{"compound": "rearranged form of bare monoclinic HfO2(001), then modified (O replaced by 2 Cl: 2.8 per nm²)", "system": "recoil ejection of Hf from the surface, kick along the outward normal to the Hf atom, which has 4 Hf-O and 2 Hf-Cl bonds to the surface and lies 3.39 Å below the highest atom, 1.06 nm² cell at 0 K", "method": "r2SCAN molecular dynamics", "remark": "not checked against measurements", "outward kinetic energy left to the HfCl2O once it has escaped (estimated after a recoil of 16.03 eV) [eV]": 1.02, "outward kinetic energy left to the HfCl2O once it has escaped (estimated after a recoil of 17.09 eV) [eV]": 1.96, "outward kinetic energy left to the HfCl2O once it has escaped (estimated after a recoil of 20.19 eV) [eV]": 5.35, "outward kinetic energy left to the HfCl2O once it has escaped (estimated after a recoil of 33.65 eV) [eV]": 16.51}